Relaxed structures from a DFT study of an ordered monolayer of the phosphonic acid C11H25O4P (R-PO(OH)2 → RPO3H* + ½ H2, R = 11-hydroxyundecyl) on bare Ir(111)

They can include metastable forms, forms that only their symmetry keeps from distorting, and reference structures, such as a clean host or a free molecule. Many lattices were held, and may come from another functional. Learned potentials proposed many of the starting structures, and made any amorphous part.

A slab (11 C, 24 H, 12 Ir, 4 O and 1 P atoms), relaxed in rev-vdW-DF2 with the first 6 atoms held:
52
Lattice="-4.0664 -2.3477 0 0 -4.6954 0 0 0 42" pbc="T T F"
Ir -2.711 -3.13 1
Ir 0 -3.13 1
Ir -1.355 -0.783 1
Ir -1.355 -3.913 3.213
Ir -2.711 -1.565 3.213
Ir 0 -1.565 3.213
Ir -2.7 -4.696 5.443
Ir -4.064 -2.357 5.434
Ir -1.355 -2.35 5.427
Ir -2.714 -3.131 7.646
Ir -0.006 -3.133 7.582
Ir -1.351 -0.78 7.649
O -2.734 -3.053 9.822
O -1.305 -0.892 9.794
H -3.518 -4.474 10.206
O -3.771 -5.448 10.353
P -2.457 -1.669 10.425
H -1.137 -2.435 12.214
C -2.102 -1.904 12.179
H -3.351 -3.644 12.453
H -1.947 -5.597 12.616
H -0.054 -4.478 12.94
C -3.162 -2.681 12.958
H -1.753 -3.461 14.395
C -2.731 -2.941 14.402
H -3.912 -4.726 14.674
H -2.556 -1.978 14.917
C -3.725 -3.773 15.204
H -0.634 -0.902 15.238
H -2.271 -4.577 16.585
C -3.254 -4.069 16.626
H -0.34 -3.527 16.883
H -3.078 -3.118 17.163
C -0.158 -2.581 17.428
H -1.139 -2.072 17.482
H -2.755 -5.753 18.784
C -3.738 -5.246 18.841
H -0.822 -4.708 19.077
H -3.559 -4.302 19.389
C -0.639 -3.769 19.633
H -1.62 -3.259 19.692
C -0.156 -4.101 21.044
H -3.241 -2.259 20.989
H -1.312 -1.224 21.256
H -4.05 -5.515 21.608
C -1.137 -4.98 21.811
H -2.113 -4.468 21.885
H -3.757 -3.504 23.173
C -0.663 -0.629 23.209
H -0.518 -4.4 23.8
O -1.671 -1.47 23.818
H -1.314 -1.811 24.658

A slab (11 C, 24 H, 12 Ir, 4 O and 1 P atoms), relaxed in rev-vdW-DF2 with the first 6 atoms held:
52
Lattice="-4.0664 -2.3477 0 0 -4.6954 0 0 0 42" pbc="T T F"
Ir -2.711 -3.13 1
Ir 0 -3.13 1
Ir -1.355 -0.783 1
Ir -1.355 -3.913 3.213
Ir -2.711 -1.565 3.213
Ir 0 -1.565 3.213
Ir -2.704 -4.707 5.447
Ir -1.346 -2.35 5.437
Ir -4.062 -2.349 5.418
Ir -4.066 -5.469 7.642
Ir -2.709 -3.139 7.587
Ir -1.362 -0.787 7.644
O -0.098 -3.153 9.785
O -1.261 -0.774 9.843
H -2.073 -2.189 10.172
O -2.801 -2.895 10.252
P -0.176 -4.546 10.401
C -0.409 -4.34 12.177
H -1.367 -3.815 12.33
H -3.673 -5.99 12.479
H -3.571 -3.905 12.609
H -1.245 -1.514 12.909
C -0.315 -0.924 13.01
H -3.17 -2.354 14.529
C -0.028 -0.615 14.48
H -3.152 -4.856 14.902
H -0.83 -4.671 14.895
C -3.908 -4.192 15.363
H -0.78 -2.432 15.398
H -2.536 -3.235 16.724
C -3.463 -3.839 16.781
H -2.468 -5.713 17.182
H -0.152 -0.836 17.256
C -3.207 -5.05 17.672
H -0.069 -3.3 17.759
H -1.788 -4.064 18.967
C -2.704 -4.677 19.065
H -1.672 -1.84 19.441
H -3.447 -4.026 19.564
C -2.405 -5.882 19.952
H -3.322 -6.491 20.066
H -0.978 -4.859 21.212
C -1.869 -5.503 21.332
H -0.74 -2.625 21.663
H -2.617 -4.89 21.865
C -1.502 -2.018 22.186
H -2.388 -2.666 22.313
H -0.141 -0.896 23.443
C -0.957 -1.63 23.555
H -1.753 -1.156 24.161
O -0.372 -2.744 24.258
H -1.092 -3.306 24.601

A slab (11 C, 24 H, 12 Ir, 4 O and 1 P atoms), relaxed in rev-vdW-DF2 with the first 6 atoms held:
52
Lattice="-4.0664 -2.3477 0 0 -4.6954 0 0 0 42" pbc="T T F"
Ir -2.711 -3.13 1
Ir 0 -3.13 1
Ir -1.355 -0.783 1
Ir -1.355 -3.913 3.213
Ir -2.711 -1.565 3.213
Ir 0 -1.565 3.213
Ir -2.71 -4.695 5.427
Ir -1.351 -2.357 5.444
Ir -4.058 -2.346 5.434
Ir -1.356 -5.472 7.581
Ir -2.712 -3.128 7.647
Ir -0.001 -3.135 7.648
O -3.947 -5.471 9.791
O -2.79 -3.153 9.825
H -1.949 -1.763 10.212
P -3.848 -4.087 10.427
O -1.232 -1.058 10.366
H -2.518 -4.866 12.2
C -3.46 -4.294 12.177
H -2.573 -2.345 12.479
H -0.183 -2.586 12.61
H -0.2 -4.79 12.976
C -3.311 -2.999 12.976
H -1.927 -3.871 14.382
C -2.861 -3.276 14.41
H -1.886 -1.377 14.733
H -3.607 -3.918 14.916
C -2.623 -2.023 15.245
H -3.558 -6.128 15.3
H -1.202 -2.934 16.592
C -2.13 -2.334 16.657
H -1.131 -5.143 16.996
H -2.867 -2.98 17.171
C -1.865 -1.098 17.51
H -2.793 -5.195 17.589
H -0.431 -2.039 18.824
C -1.353 -1.432 18.909
H -0.333 -4.255 19.242
H -2.088 -2.078 19.426
C -1.063 -4.9 19.768
H -1.983 -4.294 19.867
H -3.7 -3.542 21.052
C -0.528 -0.552 21.157
H -3.477 -5.767 21.462
H -1.275 -1.158 21.7
C -0.167 -4.024 21.994
H -1.056 -3.38 22.116
H -2.863 -2.778 23.26
C -3.682 -6.742 23.366
H -0.409 -4.865 23.978
O -3.102 -5.618 24.055
H -3.823 -5.051 24.388

A slab (22 C, 48 H, 28 Ir, 8 O and 2 P atoms), relaxed in rev-vdW-DF2 with the first 14 atoms held:
108
Lattice="-9.4882 -2.3477 0 0 -4.6954 0 0 0 42" pbc="T T F"
Ir -6.777 -5.478 1
Ir -4.066 -5.478 1
Ir -8.133 -3.13 1
Ir -5.422 -3.13 1
Ir -2.711 -3.13 1
Ir 0 -3.13 1
Ir -1.355 -0.783 1
Ir -8.133 -6.261 3.213
Ir -6.777 -3.913 3.213
Ir -4.066 -3.913 3.213
Ir -1.355 -3.913 3.213
Ir -5.422 -1.565 3.213
Ir -2.711 -1.565 3.213
Ir 0 -1.565 3.213
Ir -8.118 -4.689 5.447
Ir -5.423 -4.7 5.448
Ir -2.72 -4.694 5.432
Ir -9.483 -2.347 5.405
Ir -6.778 -2.349 5.435
Ir -1.362 -2.349 5.405
Ir -4.059 -2.339 5.461
Ir -8.169 -3.131 7.645
Ir -5.424 -3.124 7.589
Ir -0.021 -3.124 7.569
Ir -1.338 -0.785 7.578
Ir -6.786 -5.475 7.664
Ir -4.075 -5.473 7.675
Ir -2.691 -3.126 7.658
O -6.842 -5.579 9.828
O -4.108 -5.284 9.824
O -2.525 -3.222 9.831
O -8.376 -2.979 9.76
H -1.924 -1.793 10.295
H -6.206 -4.126 10.368
P -2.932 -4.563 10.488
P -7.267 -2.215 10.483
O -1.666 -0.836 10.522
O -6 -3.173 10.652
H -8.579 -5.685 12.007
C -7.832 -6.489 12.143
C -3.327 -4.175 12.206
H -4.248 -3.567 12.168
H -1.906 -2.539 12.332
H -6.062 -5.3 12.539
H -8.365 -2.671 12.551
H -3.568 -5.125 12.718
C -2.206 -3.417 12.931
H -1.308 -4.056 13.007
C -6.694 -6.037 13.067
H -6.041 -2.205 13.291
H -7.804 -4.52 14.136
H -3.571 -2.372 14.248
C -2.617 -2.932 14.322
H -1.369 -1.169 14.294
C -7.189 -5.411 14.372
H -5.318 -4.39 14.715
H -7.862 -6.118 14.899
H -2.822 -3.798 14.981
H -0.595 -2.585 15.008
C -1.555 -2.036 14.959
C -6.037 -5.005 15.291
H -5.48 -5.911 15.604
H -7.015 -3.31 16.211
H -0.716 -4.434 16.282
H -2.89 -1.006 16.321
C -1.918 -1.536 16.356
C -6.473 -4.222 16.529
H -4.555 -3.269 16.822
C -0.853 -0.613 16.948
H -9.367 -3.487 16.955
H -2.069 -2.401 17.029
H -7.2 -4.821 17.114
C -5.3 -3.825 17.426
H -4.783 -4.738 17.779
H -9.451 -5.381 18.267
H -6.222 -2.06 18.271
C -1.171 -4.825 18.361
H -2.144 -4.296 18.363
C -5.706 -2.973 18.628
H -8.605 -6.789 18.915
C -0.088 -3.91 18.932
H -3.774 -2.036 18.892
H -1.301 -1.005 19.027
H -6.449 -3.523 19.239
C -4.524 -2.571 19.509
H -4.015 -3.481 19.881
H -8.632 -3.992 20.225
H -5.435 -5.48 20.312
C -0.371 -3.429 20.355
H -1.34 -2.894 20.377
C -4.923 -1.69 20.692
H -7.79 -5.413 20.879
H -2.993 -5.421 20.92
C -8.751 -4.869 20.888
H -0.49 -4.3 21.025
H -5.668 -2.222 21.315
C -3.724 -1.272 21.545
H -3.2 -2.167 21.931
C -9.015 -4.374 22.297
H -4.657 -4.186 22.348
H -0.492 -1.486 22.349
C -4.113 -5.08 22.711
O -7.929 -3.496 22.669
H -9.074 -5.234 22.994
H -4.794 -5.623 23.397
O -2.903 -4.696 23.397
H -8.149 -3.084 23.523
H -3.128 -4.052 24.092

A slab (22 C, 48 H, 28 Ir, 8 O and 2 P atoms), relaxed in rev-vdW-DF2 with the first 14 atoms held:
108
Lattice="-9.4882 -2.3477 0 0 -4.6954 0 0 0 42" pbc="T T F"
Ir -6.777 -5.478 1
Ir -4.066 -5.478 1
Ir -8.133 -3.13 1
Ir -5.422 -3.13 1
Ir -2.711 -3.13 1
Ir 0 -3.13 1
Ir -1.355 -0.783 1
Ir -8.133 -6.261 3.213
Ir -6.777 -3.913 3.213
Ir -4.066 -3.913 3.213
Ir -1.355 -3.913 3.213
Ir -5.422 -1.565 3.213
Ir -2.711 -1.565 3.213
Ir 0 -1.565 3.213
Ir -2.72 -4.699 5.404
Ir -1.351 -2.35 5.399
Ir -9.479 -2.349 5.429
Ir -4.077 -2.349 5.431
Ir -8.139 -4.694 5.458
Ir -5.416 -4.69 5.466
Ir -6.777 -2.354 5.452
Ir -6.778 -5.468 7.595
Ir -2.694 -3.136 7.567
Ir -0.031 -3.131 7.643
Ir -1.376 -0.792 7.562
Ir -4.042 -5.476 7.662
Ir -8.135 -3.128 7.67
Ir -5.425 -3.125 7.687
O -0.35 -3.36 9.734
O -3.827 -5.593 9.804
O -8.227 -3.059 9.832
O -5.447 -2.929 9.844
H -3.293 -4.128 10.383
P -8.782 -6.485 10.522
H -7.762 -4.549 10.488
P -4.295 -2.188 10.532
O -3.082 -3.2 10.734
O -7.605 -5.468 10.889
H -0.688 -0.862 11.761
H -5.667 -5.704 11.989
C -0.012 -0.04 12.066
C -4.739 -1.576 12.169
H -3.954 -5.539 12.433
H -0.639 -3.934 12.494
H -7.684 -3.484 12.509
H -5.471 -3.475 12.944
C -8.432 -2.881 13.052
H -3.034 -3.684 13.324
C -4.917 -2.59 13.303
H -7.888 -2.01 13.458
H -0.057 -2.239 13.79
C -3.626 -3.034 13.994
H -5.567 -2.123 14.067
C -8.978 -3.729 14.202
H -2.992 -2.148 14.194
H -7.12 -4.792 14.485
H -0.213 -0.794 14.799
H -4.649 -4.568 15.13
C -7.855 -4.241 15.106
C -3.927 -3.747 15.311
H -2.276 -5.137 15.427
H -7.301 -3.378 15.523
H -8.857 -6.015 15.847
C -2.706 -4.314 16.03
H -4.448 -3.037 15.987
H -1.916 -3.54 16.1
C -8.315 -5.139 16.254
H -6.425 -6.162 16.501
H -9.047 -4.593 16.879
C -7.156 -5.614 17.13
H -3.93 -5.5 17.356
C -3.051 -4.828 17.426
H -6.61 -4.733 17.52
H -1.639 -1.766 17.534
H -8.121 -2.693 17.916
H -3.375 -3.974 18.054
C -1.921 -0.879 18.134
H -1.018 -4.935 18.184
C -7.576 -6.505 18.3
H -5.676 -2.816 18.489
H -8.295 -5.957 18.94
C -6.386 -2.267 19.141
H -5.832 -6.076 19.504
H -3.278 -1.895 19.459
C -2.334 -1.321 19.535
H -1.052 -3.063 19.684
H -7.322 -4.033 19.985
H -2.583 -5.126 20.143
C -6.743 -3.155 20.335
C -1.314 -2.174 20.292
H -4.848 -4.185 20.366
H -0.371 -1.611 20.437
H -7.411 -2.601 21.024
C -5.488 -3.624 21.074
H -2.861 -3.124 21.431
H -4.915 -2.739 21.404
C -1.901 -2.621 21.632
H -0.768 -4.462 21.834
H -6.501 -5.298 22.013
C -5.756 -4.526 22.276
H -2.144 -1.739 22.251
C -1.054 -3.586 22.44
O -4.597 -5.259 22.7
H -0.121 -3.113 22.804
H -3.885 -4.65 22.994
H -6.177 -3.934 23.113
O -1.808 -4.125 23.552
H -1.941 -3.407 24.2

A slab (22 C, 48 H, 28 Ir, 8 O and 2 P atoms), relaxed in rev-vdW-DF2 with the first 14 atoms held:
108
Lattice="-9.4882 -2.3477 0 0 -4.6954 0 0 0 42" pbc="T T F"
Ir -6.777 -5.478 1
Ir -4.066 -5.478 1
Ir -8.133 -3.13 1
Ir -5.422 -3.13 1
Ir -2.711 -3.13 1
Ir 0 -3.13 1
Ir -1.355 -0.783 1
Ir -8.133 -6.261 3.213
Ir -6.777 -3.913 3.213
Ir -4.066 -3.913 3.213
Ir -1.355 -3.913 3.213
Ir -5.422 -1.565 3.213
Ir -2.711 -1.565 3.213
Ir 0 -1.565 3.213
Ir -8.123 -4.692 5.44
Ir -2.721 -4.694 5.415
Ir -1.366 -2.354 5.409
Ir -9.482 -2.348 5.402
Ir -5.426 -4.692 5.45
Ir -6.769 -2.349 5.462
Ir -4.07 -2.348 5.45
Ir -6.792 -5.476 7.646
Ir -4.044 -5.485 7.614
Ir -8.166 -3.123 7.635
Ir -2.678 -3.139 7.647
Ir -0.03 -3.126 7.582
Ir -1.351 -0.791 7.566
Ir -5.423 -3.131 7.662
O -2.672 -3.312 9.798
O -8.321 -2.984 9.824
O -6.771 -5.578 9.871
O -5.285 -3.13 9.89
H -5.122 -5.687 10.044
O -4.147 -5.391 9.975
H -8.991 -4.38 10.156
O -9.271 -5.356 10.263
P -7.998 -6.307 10.431
P -3.998 -3.812 10.353
C -7.842 -6.575 12.204
C -3.827 -3.816 12.161
H -9.218 -3.559 12.198
H -2.826 -4.253 12.337
H -5.009 -5.603 12.441
H -6.911 -2.451 12.361
H -3.777 -2.765 12.497
H -0.474 -4.369 12.631
H -7.717 -5.594 12.694
H -5.878 -4.118 12.804
C -9.051 -2.632 12.774
C -4.896 -4.612 12.916
H -0.615 -2.421 14.121
C -8.879 -2.992 14.246
C -4.585 -4.817 14.404
H -7.915 -3.521 14.38
H -3.602 -5.319 14.5
H -5.773 -1.918 14.549
H -1.483 -0.986 14.677
C -0.521 -1.527 14.769
H -8.803 -6.769 14.859
H -4.478 -3.839 14.912
H -6.632 -5.151 15.026
C -5.653 -5.662 15.103
H -1.492 -3.777 16.082
C -0.318 -1.964 16.217
H -8.828 -4.824 16.308
C -5.375 -5.986 16.573
H -6.56 -3.097 16.57
H -2.395 -2.371 16.649
C -1.418 -2.885 16.734
H -4.397 -1.802 16.659
H -0.246 -1.071 16.867
H -7.442 -6.36 17.097
H -5.28 -5.05 17.157
C -6.464 -2.178 17.181
H -2.355 -5.15 18.066
C -1.199 -3.324 18.179
H -0.217 -3.828 18.261
H -7.396 -4.391 18.539
H -3.272 -3.749 18.619
C -6.232 -2.572 18.639
C -2.29 -4.251 18.709
H -5.254 -3.082 18.734
H -1.127 -2.429 18.828
H -8.312 -2.984 19.076
C -7.331 -3.488 19.178
H -6.159 -1.663 19.266
H -3.189 -1.833 20.029
C -2.065 -4.674 20.159
H -1.069 -0.451 20.251
H -8.276 -5.755 20.453
H -4.126 -5.143 20.624
C -7.138 -3.916 20.632
H -6.148 -4.401 20.742
C -3.136 -0.938 20.677
H -2.034 -3.778 20.805
H -9.215 -4.367 21.032
C -8.233 -4.869 21.112
H -7.116 -3.023 21.283
C -2.872 -1.385 22.109
H -1.851 -1.798 22.19
C -8.032 -5.34 22.546
O -3.745 -2.45 22.535
H -7.029 -5.791 22.657
H -4.633 -2.076 22.683
H -2.938 -5.218 22.798
O -8.958 -6.378 22.921
H -0.325 -3.618 23.14
H -8.091 -4.486 23.246

A slab (22 C, 48 H, 28 Ir, 8 O and 2 P atoms), relaxed in rev-vdW-DF2 with the first 14 atoms held:
108
Lattice="-9.4882 -2.3477 0 0 -4.6954 0 0 0 42" pbc="T T F"
Ir -6.777 -5.478 1
Ir -4.066 -5.478 1
Ir -8.133 -3.13 1
Ir -5.422 -3.13 1
Ir -2.711 -3.13 1
Ir 0 -3.13 1
Ir -1.355 -0.783 1
Ir -8.133 -6.261 3.213
Ir -6.777 -3.913 3.213
Ir -4.066 -3.913 3.213
Ir -1.355 -3.913 3.213
Ir -5.422 -1.565 3.213
Ir -2.711 -1.565 3.213
Ir 0 -1.565 3.213
Ir -9.487 -7.042 5.433
Ir -8.134 -4.683 5.429
Ir -5.412 -4.69 5.441
Ir -2.708 -4.701 5.436
Ir -6.779 -2.352 5.439
Ir -4.072 -2.349 5.421
Ir -1.355 -2.341 5.421
Ir -9.478 -5.468 7.606
Ir -6.787 -5.471 7.578
Ir -4.068 -5.476 7.631
Ir -5.444 -3.138 7.649
Ir -2.696 -3.134 7.574
Ir -8.122 -3.131 7.672
Ir -1.366 -0.788 7.652
O -4.005 -5.585 9.806
O -5.458 -3.044 9.804
O -8.187 -2.981 9.87
O -1.3 -0.818 9.885
O -0.104 -3.245 10.056
H -1.009 -2.83 10.127
H -3.201 -4.187 10.152
O -2.948 -3.203 10.245
P -4.277 -2.285 10.385
P -0.028 -0.136 10.407
H -5.678 -4.953 11.866
C -4.49 -2.057 12.148
H -6.615 -1.702 12.228
C -0.042 -0.181 12.226
H -1.32 -3.133 12.397
H -8.58 -6.763 12.548
C -5.686 -5.864 12.494
H -3.549 -1.607 12.515
H -0.005 -1.24 12.538
H -2.172 -4.655 12.605
H -4.573 -3.05 12.625
C -1.231 -4.133 12.858
H -6.789 -3.661 13.804
C -5.66 -5.5 13.974
H -7.764 -5.068 14.232
H -4.691 -5.014 14.205
C -6.789 -4.58 14.422
C -1.128 -3.95 14.378
H -2.288 -2.13 14.366
H -0.159 -3.476 14.623
H -5.674 -1.728 14.586
H -3.234 -3.569 14.743
H -1.118 -4.934 14.886
C -2.259 -3.079 14.936
H -7.799 -2.375 15.796
C -6.669 -4.217 15.9
H -5.686 -3.735 16.072
H -8.757 -3.786 16.249
H -3.277 -0.909 16.308
C -7.775 -3.299 16.407
C -2.146 -2.752 16.427
H -6.653 -5.144 16.506
H -1.168 -2.271 16.623
H -4.245 -2.314 16.753
C -3.263 -1.829 16.925
H -2.143 -3.687 17.019
H -8.738 -5.785 17.764
C -7.616 -2.931 17.88
H -6.629 -2.451 18.029
H -0.211 -0.142 18.237
H -4.256 -4.29 18.267
C -8.716 -6.699 18.39
C -3.141 -1.446 18.401
H -7.593 -3.854 18.491
H -2.162 -0.962 18.578
H -5.239 -5.687 18.707
C -4.255 -5.211 18.883
H -3.133 -2.364 19.02
H -0.188 -2.103 19.668
C -8.566 -6.305 19.858
H -7.576 -5.835 20.013
H -1.161 -3.495 20.178
H -5.227 -2.958 20.201
C -0.179 -3.001 20.312
C -4.14 -4.831 20.361
H -3.148 -4.375 20.548
H -8.569 -2.511 20.497
H -6.234 -4.345 20.642
C -5.247 -3.88 20.811
H -4.175 -1.053 20.979
C -0.045 -2.558 21.762
H -8.558 -4.418 21.933
H -1.909 -1.969 22.034
O -1.027 -1.56 22.117
C -5.144 -3.503 22.276
H -0.112 -3.432 22.437
H -4.14 -3.078 22.497
O -6.169 -2.532 22.562
H -5.271 -4.405 22.904
H -6.264 -2.451 23.528

A slab (11 C, 24 H, 16 Ir, 4 O and 1 P atoms), relaxed in rev-vdW-DF2 with the first 8 atoms held:
56
Lattice="-5.4218 0 0 0 -4.6954 0 0 0 42" pbc="T T F"
Ir -2.711 -3.13 1
Ir 0 -3.13 1
Ir -4.066 -0.783 1
Ir -1.355 -0.783 1
Ir -4.066 -3.913 3.213
Ir -1.355 -3.913 3.213
Ir -2.711 -1.565 3.213
Ir 0 -1.565 3.213
Ir -5.416 -4.694 5.419
Ir -4.06 -2.342 5.438
Ir -1.361 -2.346 5.416
Ir -2.723 -4.684 5.457
Ir -0.011 -3.134 7.587
Ir -1.339 -0.777 7.581
Ir -2.683 -3.128 7.656
Ir -4.078 -0.778 7.658
O -2.539 -2.924 9.793
O -4.158 -0.886 9.832
H -4.71 -4.152 10.369
P -3.7 -2.212 10.49
O -4.95 -3.195 10.616
H -1.905 -0.16 11.614
C -3.252 -1.788 12.179
H -1.098 -1.637 12.163
C -1.962 -0.977 12.359
H -4.12 -1.224 12.568
H -3.207 -2.728 12.755
H -0.25 -3.754 13.361
C -1.902 -0.4 13.778
H -2.712 -4.352 13.898
C -0.568 -4.455 14.158
H -5.213 -0.547 14.209
H -2.134 -1.2 14.508
H -4.233 -2.585 15.175
H -1.332 -2.883 15.434
C -0.62 -3.726 15.502
C -4.683 -3.21 15.973
H -3.994 -4.066 16.111
H -1.036 -4.407 16.27
H -2.903 -1.324 16.918
H -5.413 -1.524 17.115
C -4.748 -2.396 17.265
C -3.375 -1.912 17.73
H -2.713 -2.785 17.889
H -5.216 -2.999 18.067
H -1.56 -0.016 18.57
H -4.066 -0.188 18.843
C -3.405 -1.062 19.001
C -2.009 -0.583 19.407
H -1.352 -1.455 19.59
H -3.863 -1.648 19.823
H -2.685 -3.524 20.49
C -2.01 -4.383 20.638
O -0.718 -3.804 20.902
H -0.097 -4.533 21.094
H -2.371 -0.247 21.524

A slab (11 C, 24 H, 16 Ir, 4 O and 1 P atoms), relaxed in rev-vdW-DF2 with the first 8 atoms held:
56
Lattice="-5.4218 0 0 0 -4.6954 0 0 0 42" pbc="T T F"
Ir -2.711 -3.13 1
Ir 0 -3.13 1
Ir -4.066 -0.783 1
Ir -1.355 -0.783 1
Ir -4.066 -3.913 3.213
Ir -1.355 -3.913 3.213
Ir -2.711 -1.565 3.213
Ir 0 -1.565 3.213
Ir -5.416 -4.694 5.416
Ir -2.717 -4.691 5.437
Ir -1.362 -2.347 5.419
Ir -4.055 -2.338 5.457
Ir -0.018 -3.124 7.582
Ir -1.345 -0.786 7.586
Ir -2.698 -3.125 7.659
Ir -4.093 -0.777 7.653
O -2.622 -3.236 9.837
O -4.247 -0.574 9.779
H -2.082 -1.799 10.391
P -3.096 -4.555 10.495
O -1.852 -0.843 10.648
H -4.677 -2.322 11.569
H -0.289 -3.713 11.889
C -3.605 -4.126 12.165
C -4.812 -3.182 12.251
H -2.716 -3.668 12.637
H -3.793 -0.372 12.71
H -0.647 -0.867 13.226
H -1.697 -2.222 13.61
C -5.004 -2.699 13.692
C -0.748 -1.734 13.905
H -4.069 -2.207 14.028
H -5.125 -3.573 14.36
H -1.948 -4.13 14.959
H -2.971 -0.819 15.344
C -0.852 -1.261 15.356
H -5.329 -0.759 15.641
C -2.024 -0.317 15.622
H -0.931 -2.14 16.024
H -3.223 -2.733 16.673
C -2.109 -4.547 17.076
H -4.231 -4.123 17.079
C -3.287 -3.61 17.346
H -1.164 -4.04 17.353
H -2.176 -0.732 17.742
H -4.53 -1.344 18.362
C -3.374 -3.132 18.797
H -0.079 -2.761 18.813
C -4.57 -2.212 19.045
H -2.435 -2.604 19.06
H -3.433 -4.004 19.472
C -4.646 -1.705 20.479
H -1.117 -1.166 20.625
O -0.253 -0.713 20.662
H -3.706 -1.194 20.758
H -4.786 -2.55 21.179

A slab (11 C, 24 H, 16 Ir, 4 O and 1 P atoms), relaxed in rev-vdW-DF2 with the first 8 atoms held:
56
Lattice="2.7109 4.6954 0 -2.7109 4.6954 0 0 0 42" pbc="T T F"
Ir 0 1.565 1
Ir -1.355 3.913 1
Ir 1.355 3.913 1
Ir 0 6.261 1
Ir 0 3.13 3.213
Ir -1.355 5.478 3.213
Ir 1.356 5.478 3.213
Ir 0 7.826 3.213
Ir 0.007 4.7 5.45
Ir 2.705 4.691 5.426
Ir -1.35 7.048 5.436
Ir 1.346 7.04 5.429
Ir -0.005 1.565 7.587
Ir -1.35 3.917 7.595
Ir 1.365 3.923 7.669
Ir 0.007 6.264 7.677
O 1.46 3.909 9.775
O -0.022 6.326 9.799
H -0.238 1.598 10.198
P -0.983 7.287 10.527
O 0.357 1.87 10.945
H 0.794 7.954 11.878
H 1.607 4.987 12.14
C -0.255 7.695 12.116
H -0.229 6.775 12.728
C 1.778 4.164 12.852
H 0.786 3.85 13.227
H -1.745 4.828 13.626
H -0.613 2.049 13.837
C 2.647 4.667 14.006
C -0.564 1.275 14.626
H 0.017 8.581 14.786
H 1.111 5.838 14.996
H -1.344 6.565 15.399
H -0.144 3.872 15.58
C 0.325 1.767 15.768
C -0.124 3.097 16.371
H 0.363 0.997 16.563
H -1.169 3.004 16.728
H 1.809 3.66 17.162
H 0.315 5.674 17.337
C 0.765 3.568 17.522
C 0.323 4.899 18.128
H 0.787 2.789 18.308
H -0.722 4.814 18.486
H 2.263 5.394 18.959
H 0.828 7.482 18.979
C 1.205 5.37 19.285
C 0.801 6.75 19.806
H 1.147 4.635 20.11
H -0.245 6.71 20.168
H 0.045 2.55 20.594
C -1.007 2.557 20.924
O -1.274 3.924 21.291
H -2.197 3.98 21.602
H -1.08 1.895 21.81

A slab (11 C, 24 H, 16 Ir, 4 O and 1 P atoms), relaxed in rev-vdW-DF2 with the first 8 atoms held:
56
Lattice="-5.4218 0 0 0 -4.6954 0 0 0 42" pbc="T T F"
Ir -2.711 -3.13 1
Ir 0 -3.13 1
Ir -4.066 -0.783 1
Ir -1.355 -0.783 1
Ir -4.066 -3.913 3.213
Ir -1.355 -3.913 3.213
Ir -2.711 -1.565 3.213
Ir 0 -1.565 3.213
Ir -0.008 -4.691 5.436
Ir -4.073 -2.35 5.421
Ir -2.709 0 5.414
Ir -1.347 -2.343 5.454
Ir -2.732 -3.127 7.594
Ir -4.061 -0.791 7.577
Ir -1.374 -0.777 7.642
Ir -5.4 -3.132 7.662
O -5.29 -3.324 9.835
O -1.478 -0.671 9.811
H -2.074 -2.078 10.228
O -2.351 -3.045 10.399
P -1.082 -4.015 10.451
C -0.824 -4.393 12.202
H -2.406 -1.179 12.19
H -5.389 -0.394 12.255
H -2.917 -4.283 12.746
H -0.534 -3.463 12.724
C -2.092 -0.32 12.809
H -3.377 -2.4 14.017
H -1.071 -1.483 14.329
C -1.945 -0.806 14.251
H -4.081 -0.884 14.586
C -3.203 -1.549 14.706
H -1.737 -4.649 14.929
H -4.472 -3.754 15.803
C -3.16 -2.07 16.141
H -2.253 -2.691 16.28
H -5.304 -2.288 16.331
C -4.395 -2.897 16.502
H -3.059 -1.221 16.845
H -0.215 -0.454 17.549
C -4.4 -3.418 17.938
H -3.474 -3.996 18.122
H -1.117 -3.718 18.054
C -0.192 -4.293 18.25
H -4.364 -2.565 18.642
H -1.464 -1.852 19.251
C -0.23 -0.12 19.687
H -2.367 -0.415 19.779
H -4.724 -0.692 19.89
C -1.448 -1.003 19.958
H -0.225 -3.963 20.391
C -1.487 -1.55 21.379
O -2.536 -2.519 21.568
H -0.552 -2.092 21.609
H -3.383 -2.039 21.628
H -1.582 -0.724 22.108
